Simulation summary

HSE06 hybrid DFT run on Ag2GeHgS2Se2(110) slab (Fmm2), film 8.6 angstroms in thickness finished: electron affinity = 4.89 eV